Relaxed structures from a DFT study of a Ge vacancy near the interface of Al2O3 on Ge(001)

They can include metastable forms and reference structures, such as a clean host or a free molecule. Learned potentials proposed many of the starting structures, and made any amorphous part.

A periodic cell (Al104Ge191H8O180, charge -2), relaxed in HSE06:
483
Lattice="11.3521 11.3521 0 -11.3521 11.3521 0 0.9681 0.4424 29.8057" pbc="T T T"
O 8.534 8.744 0.078
O -2.82 8.754 0.071
Ge -6.33 10.556 0.453
Ge 5.011 10.556 0.453
Ge -9.29 13.308 0.529
Ge 2.064 13.312 0.527
Ge -6.967 15.586 0.488
Ge 4.39 15.591 0.477
Ge -3.868 12.774 0.696
Ge 7.465 12.776 0.684
Ge -0.75 4.874 0.757
Ge 1.079 6.552 0.818
Ge -3.878 7.456 0.808
Ge 7.47 7.456 0.829
Ge -0.754 16.228 0.755
Ge 1.077 17.906 0.809
Ge -1.472 9.712 0.862
Ge -1.47 21.064 0.864
Ge 0.316 3.04 1.949
Ge -8.009 11.65 1.906
Ge 3.339 11.652 1.911
Ge -5.374 14.293 1.925
Ge 5.971 14.294 1.926
Ge 0.309 14.39 1.942
Ge 3.079 5.75 1.969
Ge -5.501 8.796 1.999
Ge 5.842 8.801 2.005
Ge 3.079 17.103 1.961
Ge -2.505 5.857 2.103
Ge 0.248 8.484 2.078
Ge -2.508 17.206 2.11
Ge 0.243 19.833 2.082
Ge -2.564 11.419 2.198
Ge 8.783 11.426 2.185
Ge -9.596 10.12 3.236
Ge 1.758 10.119 3.245
Ge -6.869 7.253 3.345
Ge -1.058 1.553 3.399
Ge -4.012 4.411 3.376
Ge 4.471 7.26 3.353
Ge -1.055 12.901 3.403
Ge -4.019 15.766 3.381
Ge 1.768 4.321 3.487
Ge 4.63 12.949 3.506
Ge -6.72 12.951 3.5
Ge 1.766 15.67 3.477
Ge -1.162 7.236 3.626
Ge -4.001 10.006 3.557
Ge 7.342 10.021 3.554
Ge -1.177 18.594 3.632
Ge -2.544 2.98 4.793
Ge -5.398 5.857 4.807
Ge 5.933 5.854 4.806
Ge -8.261 8.68 4.775
Ge 3.081 8.678 4.796
Ge -10.987 11.481 4.798
Ge 0.369 11.482 4.807
Ge -2.549 14.33 4.787
Ge 0.32 5.759 4.893
Ge -5.367 11.49 4.916
Ge 5.979 11.492 4.931
Ge -8.183 14.305 4.925
Ge 3.165 14.305 4.924
Ge 0.313 17.112 4.878
Ge -2.57 8.652 4.994
Ge -2.599 20.007 5.001
Ge -6.821 10.047 6.248
Ge -1.125 4.357 6.275
Ge -3.969 7.191 6.342
Ge 1.703 7.239 6.279
Ge 7.309 7.215 6.347
Ge -1.08 10.091 6.283
Ge 4.517 10.055 6.271
Ge -9.611 12.871 6.299
Ge -3.928 12.918 6.281
Ge 1.743 12.87 6.311
Ge 7.426 12.922 6.287
Ge -1.14 15.724 6.258
Ge -6.796 15.788 6.287
Ge 4.57 15.782 6.27
Ge 1.703 18.598 6.25
Ge -1.102 21.456 6.27
Ge 0.293 2.948 7.696
Ge -2.483 5.791 7.737
Ge 3.127 5.822 7.724
Ge 0.293 8.647 7.725
Ge -5.396 8.655 7.694
Ge -8.199 11.444 7.703
Ge 3.144 11.448 7.738
Ge -2.503 11.507 7.702
Ge 8.832 11.497 7.716
Ge -5.372 14.338 7.684
Ge 0.282 14.321 7.677
Ge 5.991 14.355 7.688
Ge -2.559 17.137 7.69
Ge 3.14 17.189 7.683
Ge 0.276 19.996 7.688
Ge 5.869 8.639 7.76
Ge -1.11 1.554 9.135
Ge -3.921 4.381 9.116
Ge 1.674 4.402 9.138
Ge -6.804 7.245 9.111
Ge -3.932 10.054 9.105
Ge 7.361 10.067 9.11
Ge -6.772 12.876 9.106
Ge -1.118 12.937 9.125
Ge 4.577 12.905 9.109
Ge -3.968 15.742 9.118
Ge 1.707 15.754 9.096
Ge -1.154 18.574 9.118
Ge 1.705 21.402 9.095
Ge -1.003 7.15 9.215
Ge 4.395 7.291 9.234
Ge 1.747 10.009 9.157
Ge -5.339 5.839 10.482
Ge 5.932 5.822 10.472
Ge -2.507 8.619 10.521
Ge 8.759 8.629 10.547
Ge -5.318 11.5 10.549
Ge 0.323 11.505 10.472
Ge -8.236 14.27 10.501
Ge -2.564 14.32 10.545
Ge 3.109 14.298 10.516
Ge 0.293 17.168 10.548
Ge 3.103 19.991 10.516
Ge 0.327 22.837 10.52
Ge 5.982 11.5 10.566
Ge 8.822 14.315 10.551
Ge 0.603 5.921 10.794
Ge 2.794 8.483 10.81
Ge 4.428 10.032 11.826
Ge 4.581 15.753 11.822
Ge -1.029 4.371 11.893
Ge 4.516 4.4 11.853
Ge -6.825 10.076 11.879
Ge -1.051 10.071 11.864
Ge 10.215 10.1 11.879
Ge 1.699 1.525 12.014
Ge -3.958 7.22 11.97
Ge 7.309 7.199 11.965
Ge -3.915 12.911 12.041
Ge 1.712 12.86 11.987
Ge 7.437 12.902 12.014
Ge -1.121 15.714 11.951
Ge 1.695 18.618 11.986
Ge 2.893 5.865 12.949
Ge 0.522 8.712 13.144
Ge -2.446 5.784 13.312
Ge -5.459 8.674 13.314
Ge 5.795 8.652 13.29
Ge -5.434 14.409 13.348
Ge 5.969 14.416 13.312
Ge -2.568 17.11 13.348
Ge 3.195 17.132 13.263
Ge 0.159 2.854 13.449
Ge -8.192 11.424 13.407
Ge -2.37 11.439 13.387
Ge 3.166 11.433 13.406
Ge 8.92 11.475 13.422
Ge 0.255 14.256 13.411
Ge 0.252 20.114 13.36
Ge 1.764 4.345 14.532
Ge 4.354 7.1 14.595
Ge -1.056 7.389 14.565
Ge -4.001 10.125 14.632
Ge 7.296 10.069 14.588
Ge 4.665 12.871 14.704
Ge 1.815 15.68 14.657
Ge -1.198 18.655 14.68
Ge -6.699 12.852 14.76
Ge 7.516 15.681 14.765
Ge 4.503 18.558 14.762
Ge 1.64 10.124 14.874
Ge -3.901 15.635 14.851
Ge 1.646 21.489 14.909
Ge -1.049 12.835 15.013
Ge 10.105 12.94 15.128
Ge 0.412 5.909 15.792
Ge 0.402 17.252 15.825
Ge 6.2 6.069 15.94
Ge 2.966 2.774 16.008
Ge -5.039 6.055 15.98
Ge -2.752 8.576 16.002
Ge 8.51 8.568 16.027
Ge 6.439 11.847 15.97
Ge -4.822 11.953 16.002
Ge 2.801 8.331 16.105
Ge 3.132 14.154 16.109
Ge -3.028 13.722 16.192
Ge 2.785 19.701 16.153
Ge 7.938 13.815 16.376
Ge 0.537 0.398 16.556
O -3.837 7.235 16.648
Ge 0.692 11.748 16.574
O 7.398 7.241 16.666
O 1.512 7.051 16.809
O 1.487 18.423 16.816
H -0.327 5.25 16.979
H -0.304 16.56 17.008
O 1.704 1.875 17.068
O 1.803 13.266 17.1
H 5.898 11.481 17.338
O 3.605 9.08 17.431
O -2.231 9.466 17.382
O 9.075 9.473 17.377
H -5.239 11.612 17.425
O 6.394 14.497 17.379
O 3.383 3.621 17.532
O -7.778 9.106 17.476
O -5.157 14.638 17.512
O 5.614 5.929 17.649
O 3.606 14.91 17.645
O 5.816 17.202 17.71
O -2.618 13.81 17.938
O 0.359 11.006 18.092
O 8.708 13.668 18.058
O 0.333 22.313 18.075
O -4.878 9.13 18.167
O 6.468 9.164 18.209
Al -6.384 15.645 18.169
Al 5.265 15.584 18.393
Al 1.794 3.147 18.543
Al -4.743 7.344 18.535
Al 6.57 7.353 18.509
Al 0.99 6.751 18.565
Al 1.857 14.512 18.57
Al 0.979 18.093 18.577
Al -6.563 9.166 18.678
Al 4.769 9.17 18.674
O 1.696 5.099 18.83
O 1.712 16.446 18.784
Al -4.347 13.825 18.886
O 0.04 3.068 18.978
Al -2.998 9.345 18.978
Al 8.334 9.346 18.984
Al 7.048 13.753 18.971
O 0.082 14.406 18.972
O 1.259 8.314 19.18
O -5.568 12.634 19.22
O 5.79 12.609 19.209
O 1.251 19.652 19.199
O -0.598 6.192 19.33
O -0.611 17.541 19.317
O -3.209 7.557 19.386
Al 0.347 9.771 19.378
O -3.237 18.9 19.368
Al 0.329 21.104 19.376
Al -1.475 13.567 19.504
Al 9.855 13.572 19.538
O -6.284 7.674 19.574
O 5.051 7.68 19.573
O 6.603 15.289 19.735
O 4.45 4.684 19.78
O -1.284 9.148 19.834
O 4.374 16.14 19.822
O -1.306 20.485 19.829
O -6.899 10.391 19.905
O 4.452 10.386 19.915
Al -0.146 4.575 20.043
O 7.712 10.64 20.046
Al -0.188 15.91 20.026
O -3.664 10.595 20.052
O -3.152 13.111 20.121
O -4.442 15.16 20.094
O 2.498 2.994 20.186
Al -5.323 11.292 20.2
Al 6.029 11.271 20.2
O 2.51 14.37 20.221
Al 2.754 4.886 20.317
Al -1.559 7.422 20.32
O 8.106 13.232 20.343
Al 2.709 16.282 20.315
Al -1.59 18.759 20.318
O -1.034 12.034 20.561
O 10.259 12.044 20.552
O -1.626 15.074 20.617
O -1.585 3.731 20.687
O 1.38 10.673 20.693
O 1.352 22.032 20.685
O 2.986 6.528 21.072
Al -8.255 10.472 21.068
Al 3.11 10.465 21.086
Al 5.621 15.78 21.131
O 2.95 17.919 21.091
Al -5.704 15.762 21.157
O 1.05 16.308 21.249
O 1.085 4.923 21.284
Al 4.54 7.498 21.264
Al -2.769 11.685 21.265
Al 8.541 11.655 21.343
Al -3.186 14.555 21.332
Al 4.524 18.842 21.257
Al 0.306 11.778 21.647
Al 11.619 11.779 21.64
Al 8.397 14.464 21.6
O 5.627 6.112 21.683
O -0.17 7.339 21.711
O 5.656 17.477 21.697
O -0.21 18.7 21.715
O -2.573 6.985 21.816
O -2.599 18.316 21.816
Al 2.708 2.392 21.857
Al 1.415 6.569 21.911
Al 2.74 13.746 21.866
Al 1.375 17.943 21.912
O -7.835 8.992 21.995
O 3.514 8.975 22.003
O -5.144 11.484 21.979
O 6.26 11.495 21.979
O -7.926 12.004 22.002
O 3.459 11.999 22.005
O -5.112 8.509 22.114
O 6.235 8.467 22.13
O 4.572 14.648 22.06
O -6.833 14.689 22.054
O 0.957 1.887 22.306
Al 7.058 6.914 22.303
Al -4.278 6.984 22.277
O 0.994 13.235 22.317
O 7.263 15.566 22.332
O -2.744 13.111 22.425
O -4.081 15.642 22.437
O -2.847 10.375 22.642
O 8.801 13.014 22.567
O 8.492 10.325 22.671
Al -1.306 7.106 23.045
Al 6.754 9.842 23.101
Al -4.594 9.898 23.064
O 11.269 10.877 23.146
Al -6.477 11.937 23.055
Al 4.912 11.941 23.05
Al -1.337 18.435 23.052
O -0.068 10.891 23.15
O 2.557 3.236 23.495
O 2.582 14.599 23.494
O 1.725 6.673 23.574
O 1.685 18.023 23.575
Al -7.495 9.061 23.752
Al 3.85 9.06 23.761
Al -7.074 14.821 23.806
Al 4.302 14.803 23.806
O -3.963 6.438 23.946
Al -1.602 10.27 23.939
O -6.251 10.375 23.877
O 5.107 10.367 23.856
Al 0.884 2.682 24.036
Al 9.754 10.236 23.956
Al 0.892 14.034 24.03
O -3.983 17.802 23.992
Al -2.543 13.217 24.125
Al 7.111 15.937 24.089
O -0.971 5.792 24.226
O -1.346 8.471 24.153
Al -4.25 15.935 24.151
O -0.995 17.127 24.238
O -1.356 19.797 24.171
O -6.542 13.184 24.288
O 4.832 13.168 24.302
Al 8.863 13.179 24.278
O -1.06 2.887 24.407
O 4.417 7.6 24.412
O -1.081 14.224 24.363
O 4.417 18.939 24.384
O 7.37 14.108 24.548
O -6.075 16.124 24.548
O 5.303 16.118 24.523
O -8.77 10.011 24.629
O 2.585 10.017 24.638
Al 1.044 10.914 24.561
O -4.001 14.098 24.608
Al 1.04 22.253 24.552
Al 0.773 5.924 24.718
Al 0.747 17.262 24.721
O -4.214 9.13 24.807
O 7.128 9.124 24.842
O -2.333 11.623 24.923
O 1.303 1.224 25.04
O 9.03 11.556 24.978
O 1.314 12.587 25.049
O 0.85 4.236 25.175
O 0.846 15.571 25.167
Al -1.409 4.391 25.377
Al -3.725 7.481 25.353
Al 7.626 7.479 25.389
Al -1.435 15.707 25.362
Al 4.893 17.686 25.434
Al 4.893 6.341 25.451
O -0.142 10.068 25.573
O -0.139 21.407 25.576
O -3.19 4.697 25.652
O -3.203 16.043 25.698
Al -0.643 8.262 25.918
Al -0.646 19.602 25.932
Al -6.186 12.827 26.029
Al 5.175 12.813 26.046
O 0.666 6.99 26.126
O -4.782 11.739 26.14
O 0.659 18.333 26.129
Al -4.94 9.989 26.234
O 6.58 11.724 26.168
Al 6.411 9.974 26.274
Al 7.31 14.576 26.299
O -2.319 7.647 26.384
Al -8.108 10.149 26.35
Al 3.239 10.146 26.364
O -7.642 11.938 26.441
Al -4.057 14.566 26.35
O -2.317 18.995 26.413
O -5.017 6.883 26.457
O 6.327 6.893 26.488
O 3.715 11.936 26.454
O 2.74 3.097 26.66
O 3.761 5.877 26.733
Al -2.956 11.7 26.669
Al 8.398 11.662 26.709
Al -9.244 12.79 26.739
O 2.752 14.452 26.663
O 3.76 17.227 26.719
Al 2.114 12.795 26.752
O -5.717 14.325 26.819
O 5.676 14.311 26.806
O -6.475 9.61 26.934
O 8.522 13.482 26.869
Al 0.891 15.178 26.945
Al 0.901 3.833 26.951
O -0.911 4.045 27.039
O 2.752 8.508 26.968
O 4.869 9.611 26.958
O -2.887 13.487 27.004
O -0.919 15.37 27.022
O 2.755 19.862 26.956
O -9.665 10.972 27.214
O 1.688 10.972 27.216
Al 2.138 6.834 27.27
O -3.438 9.981 27.28
O 7.908 9.96 27.322
Al 2.132 18.192 27.26
Al -0.094 10.568 27.418
Al -0.092 21.916 27.426
O 0.57 2.159 27.472
O -1.365 11.742 27.519
O 0.582 13.513 27.494
Al 3.447 4.345 27.616
O -0.657 8.906 27.635
O 9.978 11.731 27.567
Al 3.424 15.712 27.621
O -0.649 20.254 27.646
Al -1.223 13.61 27.768
Al 10.13 13.617 27.75
O 1.745 16.446 27.846
O 1.759 5.089 27.857
Al -2.388 8.681 27.912
Al 8.975 8.666 27.944
Al -4.966 6.831 28.266
Al 6.38 6.834 28.292
Al 3.865 8.617 28.437
Al 3.872 19.971 28.42
O -3.363 7.485 28.883
H -5.788 10.503 28.902
H 5.544 10.503 28.906
O -5.123 16.556 28.895
O 6.24 16.558 28.887
O -3.363 18.825 28.909
O 2.535 7.324 28.976
O -6.117 7.792 29.048
Al -9.224 11.045 28.981
Al 2.119 11.046 28.986
O -8.773 12.719 29.004
O 2.591 12.715 29.005
O 2.533 18.679 28.966
O 5.233 7.802 29.073
H -0.356 5.023 29.189
H -0.365 16.383 29.188
O 0.403 10.788 29.286
O 0.415 22.131 29.291
O 3.948 3.769 29.37
O -8.058 9.929 29.433
O 3.279 9.928 29.448
O 9.569 13.937 29.403
O 3.944 15.131 29.363
O -1.716 13.913 29.45
O -4.049 12.098 29.723
O 7.289 12.099 29.706

A periodic cell (Al104Ge191H8O180, charge -3, net moment 1 μB), relaxed in HSE06:
483
Lattice="11.3521 11.3521 0 -11.3521 11.3521 0 0.9681 0.4424 29.8057" pbc="T T T"
O 8.535 8.743 0.074
O -2.822 8.754 0.067
Ge -6.33 10.557 0.453
Ge 5.013 10.557 0.455
Ge -9.292 13.309 0.528
Ge 2.063 13.312 0.526
Ge -6.967 15.587 0.489
Ge 4.389 15.592 0.476
Ge -3.869 12.774 0.696
Ge 7.465 12.777 0.684
Ge -0.75 4.875 0.76
Ge 1.079 6.553 0.82
Ge -3.879 7.457 0.809
Ge 7.47 7.456 0.83
Ge -0.755 16.229 0.755
Ge 1.076 17.905 0.807
Ge -1.474 9.712 0.863
Ge -1.47 21.063 0.864
Ge 0.316 3.04 1.95
Ge -8.009 11.652 1.905
Ge 3.339 11.653 1.911
Ge -5.374 14.293 1.925
Ge 5.971 14.295 1.925
Ge 0.308 14.39 1.941
Ge 3.078 5.75 1.971
Ge -5.502 8.797 2
Ge 5.844 8.801 2.007
Ge 3.077 17.103 1.96
Ge -2.506 5.858 2.105
Ge 0.246 8.485 2.08
Ge -2.507 17.206 2.111
Ge 0.246 19.834 2.079
Ge -2.566 11.42 2.198
Ge 8.784 11.427 2.183
Ge -9.597 10.123 3.238
Ge 1.757 10.119 3.248
Ge -6.875 7.255 3.343
Ge -1.06 1.554 3.4
Ge -4.015 4.412 3.376
Ge 4.471 7.261 3.355
Ge -1.055 12.902 3.404
Ge -4.019 15.766 3.382
Ge 1.767 4.321 3.489
Ge 4.631 12.95 3.505
Ge -6.721 12.952 3.502
Ge 1.767 15.668 3.477
Ge -1.163 7.237 3.629
Ge -4.002 10.007 3.558
Ge 7.345 10.021 3.555
Ge -1.17 18.593 3.63
Ge -2.545 2.981 4.794
Ge -5.408 5.858 4.801
Ge 5.933 5.854 4.808
Ge -8.262 8.684 4.777
Ge 3.08 8.677 4.798
Ge -10.985 11.486 4.801
Ge 0.366 11.481 4.809
Ge -2.549 14.329 4.79
Ge 0.319 5.76 4.896
Ge -5.368 11.491 4.919
Ge 5.979 11.49 4.931
Ge -8.182 14.306 4.927
Ge 3.162 14.3 4.925
Ge 0.315 17.109 4.88
Ge -2.573 8.653 4.996
Ge -2.59 20.007 4.996
Ge -1.13 4.36 6.275
Ge -3.986 7.193 6.331
Ge 1.702 7.24 6.284
Ge 7.324 7.213 6.338
Ge -6.826 10.055 6.254
Ge -1.08 10.09 6.286
Ge 4.52 10.053 6.271
Ge -9.616 12.882 6.305
Ge -3.928 12.918 6.287
Ge 1.746 12.861 6.315
Ge 7.425 12.921 6.287
Ge -1.136 15.718 6.263
Ge -6.798 15.79 6.289
Ge 4.567 15.778 6.27
Ge 1.703 18.598 6.252
Ge -1.1 21.459 6.271
Ge 0.3 2.97 7.707
Ge -2.506 5.795 7.72
Ge 3.132 5.826 7.728
Ge 0.285 8.643 7.73
Ge 5.888 8.634 7.744
Ge -5.402 8.659 7.696
Ge 3.133 11.427 7.746
Ge -8.201 11.458 7.709
Ge -2.505 11.504 7.706
Ge 8.836 11.503 7.72
Ge -5.372 14.342 7.688
Ge 0.282 14.308 7.683
Ge 5.983 14.347 7.691
Ge -2.554 17.134 7.691
Ge 3.138 17.186 7.685
Ge 0.278 19.999 7.69
Ge -1.11 1.568 9.135
Ge -3.929 4.377 9.111
Ge -6.807 7.245 9.112
Ge -3.941 10.059 9.111
Ge 7.366 10.068 9.107
Ge -6.784 12.899 9.118
Ge -1.106 12.915 9.138
Ge 4.573 12.889 9.107
Ge -3.957 15.737 9.123
Ge 1.707 15.747 9.097
Ge -1.151 18.574 9.119
Ge 1.705 21.409 9.097
Ge 1.655 4.442 9.16
Ge -1.035 7.139 9.192
Ge 4.426 7.297 9.214
Ge 1.764 9.971 9.175
Ge 3.112 2.958 10.514
Ge 5.94 5.818 10.47
Ge -2.512 8.62 10.516
Ge 8.763 8.632 10.548
Ge -5.325 11.513 10.549
Ge 0.327 11.466 10.484
Ge 11.682 11.498 10.52
Ge -2.556 14.308 10.546
Ge 3.106 14.284 10.516
Ge 0.293 17.164 10.549
Ge 6.009 17.187 10.482
Ge 3.103 19.996 10.517
Ge 5.975 11.485 10.574
Ge 8.818 14.324 10.558
Ge 0.583 6.006 10.801
Ge 2.807 8.398 10.816
Ge 4.42 10.003 11.812
Ge 4.577 15.745 11.818
Ge -1.029 4.394 11.871
Ge 4.512 4.435 11.882
Ge -1.041 10.032 11.89
Ge -6.828 10.084 11.881
Ge 10.22 10.108 11.876
Ge 1.701 1.543 12.013
Ge -3.961 7.219 11.968
Ge 7.314 7.199 11.965
Ge 1.711 12.842 11.986
Ge -3.913 12.909 12.046
Ge 7.433 12.899 12.005
Ge -1.118 15.707 11.954
Ge 1.695 18.618 11.983
Ge 2.905 5.965 12.942
Ge 0.531 8.616 13.135
Ge -2.454 5.778 13.315
Ge -5.46 8.678 13.311
Ge 5.805 8.655 13.295
Ge -5.427 14.418 13.335
Ge 5.959 14.403 13.311
Ge -2.566 17.106 13.349
Ge 3.19 17.126 13.259
Ge 0.168 2.889 13.438
Ge -8.19 11.441 13.408
Ge -2.374 11.423 13.368
Ge 3.157 11.402 13.401
Ge 8.928 11.486 13.419
Ge 0.253 14.239 13.411
Ge 0.256 20.119 13.357
Ge 1.787 4.38 14.507
Ge 4.393 7.096 14.622
Ge -1.082 7.38 14.589
Ge -3.999 10.118 14.637
Ge 7.311 10.071 14.585
Ge 4.656 12.85 14.697
Ge 1.814 15.67 14.654
Ge -1.192 18.656 14.674
Ge -6.696 12.873 14.762
Ge 7.502 15.678 14.761
Ge 4.497 18.558 14.752
Ge 1.62 10.09 14.857
Ge -3.895 15.628 14.859
Ge 1.648 21.498 14.905
Ge -1.039 12.799 15.009
Ge 10.116 12.96 15.116
Ge 0.413 5.905 15.792
Ge 0.407 17.251 15.818
Ge 6.226 6.072 15.95
Ge 2.959 2.799 15.994
Ge -5.057 6.049 15.98
Ge -2.759 8.564 16.008
Ge 8.523 8.571 16.03
Ge 6.444 11.847 15.963
Ge -4.819 11.958 15.992
Ge 2.817 8.332 16.107
Ge 3.132 14.143 16.107
Ge 2.786 19.706 16.145
Ge -3.008 13.707 16.179
Ge 7.943 13.814 16.367
Ge 0.539 0.409 16.552
Ge 0.713 11.719 16.568
O -3.87 7.239 16.664
O 7.429 7.237 16.685
O 1.515 7.052 16.81
O 1.49 18.423 16.813
H -0.297 5.232 16.99
H -0.302 16.566 17.004
O 1.708 1.882 17.066
O 1.804 13.261 17.102
H 5.91 11.477 17.333
O 3.591 9.089 17.45
O -2.238 9.46 17.387
O 9.085 9.475 17.384
H -5.234 11.606 17.412
O 6.391 14.494 17.381
O 3.379 3.634 17.53
O -7.775 9.105 17.473
O -5.163 14.639 17.514
O 3.603 14.906 17.645
O 5.633 5.931 17.66
O 5.797 17.197 17.71
O -2.616 13.806 17.934
O 0.354 11.003 18.096
O 8.708 13.669 18.055
O 0.336 22.321 18.074
O -4.878 9.14 18.179
O 6.471 9.164 18.212
Al -6.386 15.651 18.166
Al 5.26 15.578 18.39
Al 1.797 3.147 18.537
Al -4.744 7.344 18.52
Al 6.579 7.353 18.512
Al 0.984 6.751 18.556
Al 1.858 14.505 18.565
Al 0.979 18.095 18.57
Al -6.565 9.168 18.677
Al 4.772 9.17 18.675
O 1.688 5.099 18.837
O 1.707 16.446 18.785
Al -4.349 13.828 18.88
O 0.043 3.065 18.978
Al -3.006 9.346 18.979
Al 8.337 9.349 18.985
Al 7.048 13.754 18.966
O 0.083 14.406 18.968
O 1.252 8.306 19.192
O -5.572 12.644 19.234
O 5.788 12.613 19.217
O 1.25 19.654 19.195
O -0.603 6.192 19.33
O -0.61 17.546 19.319
O -3.216 7.556 19.387
Al 0.343 9.767 19.377
O -3.233 18.907 19.38
Al 0.33 21.108 19.369
Al -1.476 13.569 19.494
Al 9.856 13.574 19.532
O -6.287 7.674 19.569
O 5.055 7.682 19.576
O 6.605 15.289 19.738
O 4.448 4.686 19.781
O -1.289 9.148 19.839
O 4.372 16.134 19.823
O -1.302 20.491 19.835
O -6.9 10.392 19.905
O 4.456 10.385 19.92
Al -0.141 4.576 20.037
O 7.714 10.642 20.048
Al -0.185 15.911 20.019
O -3.664 10.598 20.056
O -3.151 13.114 20.119
O -4.439 15.164 20.093
O 2.498 2.994 20.185
Al -5.324 11.294 20.199
Al 6.031 11.273 20.201
O 2.508 14.367 20.22
Al 2.752 4.886 20.316
Al -1.564 7.421 20.315
O 8.108 13.232 20.34
Al 2.706 16.279 20.312
Al -1.587 18.763 20.319
O -1.034 12.036 20.561
O 10.26 12.047 20.552
O -1.623 15.076 20.612
O -1.584 3.733 20.683
O 1.38 10.671 20.695
O 1.353 22.033 20.684
O 2.987 6.526 21.076
Al -8.255 10.472 21.067
Al 3.11 10.463 21.085
Al 5.619 15.779 21.128
O 2.949 17.917 21.088
Al -5.704 15.763 21.152
O 1.083 4.923 21.288
Al 4.539 7.496 21.263
Al -2.767 11.689 21.261
Al 8.543 11.658 21.341
Al -3.184 14.557 21.327
O 1.049 16.305 21.25
Al 4.522 18.841 21.25
Al 0.307 11.778 21.645
Al 11.62 11.78 21.638
Al 8.397 14.468 21.592
O 5.628 6.111 21.685
O -0.172 7.339 21.712
O 5.653 17.477 21.697
O -0.207 18.702 21.718
O -2.574 6.984 21.816
O -2.595 18.316 21.82
Al 2.709 2.393 21.855
Al 1.413 6.571 21.908
Al 2.74 13.744 21.864
Al 1.376 17.941 21.91
O -7.835 8.991 21.994
O 3.515 8.974 22.004
O -5.146 11.481 21.982
O 6.261 11.495 21.981
O -7.927 12.004 22.004
O 3.459 11.998 22.006
O -5.112 8.509 22.114
O 6.239 8.467 22.133
O 4.573 14.646 22.06
O -6.829 14.688 22.054
O 0.959 1.888 22.307
Al 7.06 6.914 22.302
Al -4.28 6.983 22.274
O 0.996 13.233 22.319
O 7.265 15.568 22.332
O -2.743 13.112 22.423
O -4.074 15.644 22.437
O -2.846 10.377 22.642
O 8.801 13.018 22.564
O 8.494 10.329 22.671
Al -1.307 7.107 23.043
Al 6.756 9.844 23.1
Al -4.594 9.9 23.06
O 11.27 10.88 23.146
Al -6.477 11.936 23.055
Al 4.912 11.94 23.05
Al -1.335 18.436 23.053
O -0.068 10.892 23.151
O 2.56 3.236 23.494
O 2.583 14.598 23.494
O 1.723 6.677 23.572
O 1.688 18.02 23.574
Al -7.494 9.061 23.75
Al 3.851 9.059 23.761
Al -7.071 14.82 23.804
Al 4.303 14.801 23.805
O -3.966 6.439 23.945
Al -1.602 10.271 23.937
O -6.252 10.374 23.879
O 5.108 10.367 23.857
Al 0.887 2.684 24.035
Al 9.756 10.238 23.955
Al 0.893 14.032 24.029
O -3.982 17.803 23.993
Al -2.542 13.217 24.123
Al -4.248 15.936 24.15
Al 7.111 15.938 24.087
O -0.973 5.793 24.226
O -1.347 8.471 24.153
O -0.993 17.127 24.239
O -1.354 19.798 24.171
O -6.541 13.183 24.288
O 4.832 13.167 24.303
Al 8.863 13.181 24.274
O -1.059 2.888 24.407
O 4.417 7.599 24.414
O -1.08 14.224 24.362
O 4.415 18.938 24.386
O 7.37 14.108 24.548
O -6.074 16.123 24.548
O 5.303 16.117 24.523
O -8.77 10.012 24.628
O 2.585 10.018 24.638
Al 1.044 10.915 24.561
O -4 14.098 24.607
Al 1.041 22.256 24.552
Al 0.773 5.925 24.716
Al 0.748 17.261 24.721
O -4.213 9.13 24.806
O 7.13 9.125 24.843
O -2.332 11.624 24.922
O 1.305 1.226 25.041
O 9.031 11.559 24.977
O 1.315 12.587 25.051
O 0.852 4.238 25.173
O 0.846 15.57 25.166
Al -1.41 4.392 25.375
Al -3.724 7.482 25.351
Al 7.627 7.48 25.39
Al -1.434 15.707 25.361
Al 4.894 17.686 25.433
Al 4.894 6.34 25.452
O -0.141 10.068 25.573
O -0.139 21.409 25.575
O -3.19 4.697 25.65
O -3.202 16.043 25.697
Al -0.645 8.262 25.917
Al -0.646 19.604 25.931
Al -6.184 12.827 26.029
Al 5.176 12.813 26.046
O 0.666 6.99 26.125
O -4.781 11.739 26.139
O 0.66 18.334 26.128
Al -4.939 9.989 26.232
O 6.58 11.725 26.168
Al 6.412 9.974 26.274
Al -8.107 10.149 26.349
Al -4.055 14.565 26.348
Al 7.31 14.577 26.298
O -2.319 7.647 26.384
Al 3.24 10.147 26.364
O -7.641 11.939 26.441
O -2.316 18.995 26.414
O -5.017 6.882 26.455
O 6.329 6.892 26.488
O 3.716 11.936 26.455
O 2.741 3.099 26.661
O 3.761 5.877 26.733
Al -2.955 11.699 26.668
Al 8.399 11.663 26.709
Al -9.243 12.791 26.743
O 2.751 14.453 26.664
O 3.76 17.227 26.718
Al 2.115 12.794 26.757
O -5.714 14.323 26.818
O 5.676 14.311 26.805
Al 0.9 3.834 26.949
O -6.475 9.609 26.93
O 8.522 13.483 26.869
Al 0.891 15.178 26.945
O -0.911 4.047 27.036
O 2.751 8.509 26.967
O 4.87 9.61 26.954
O -2.885 13.487 27.001
O -0.919 15.37 27.02
O 2.754 19.862 26.953
O -9.665 10.973 27.212
O 1.689 10.972 27.216
Al 2.137 6.835 27.27
O -3.436 9.981 27.279
O 7.91 9.961 27.321
Al 2.133 18.193 27.259
Al -0.093 10.567 27.418
Al -0.091 21.917 27.426
O 0.57 2.161 27.471
O -1.364 11.741 27.518
O 0.582 13.514 27.494
Al 3.444 4.347 27.619
O -0.656 8.905 27.634
O 9.979 11.732 27.565
Al 3.423 15.713 27.622
O -0.648 20.255 27.644
Al -1.224 13.61 27.768
Al 10.129 13.619 27.75
O 1.744 16.447 27.843
O 1.757 5.09 27.854
Al -2.388 8.681 27.915
Al 8.976 8.667 27.947
Al -4.965 6.83 28.265
Al 6.381 6.833 28.292
Al 3.864 8.616 28.437
Al 3.872 19.97 28.418
O -3.363 7.484 28.882
H -5.787 10.505 28.901
H 5.546 10.503 28.909
O -5.123 16.556 28.894
O 6.238 16.557 28.883
O -3.363 18.824 28.908
O 2.534 7.325 28.975
O -6.116 7.793 29.043
Al -9.224 11.045 28.981
Al 2.119 11.046 28.987
O -8.773 12.72 28.999
O 2.591 12.715 29
O 2.534 18.679 28.963
O 5.233 7.801 29.069
H -0.355 5.027 29.192
H -0.365 16.385 29.187
O 0.403 10.787 29.285
O 0.416 22.131 29.289
O 3.946 3.771 29.368
O -8.058 9.93 29.427
O 3.28 9.928 29.444
O -1.719 13.914 29.448
O 9.569 13.938 29.401
O 3.944 15.131 29.36
O -4.048 12.098 29.719
O 7.291 12.099 29.703
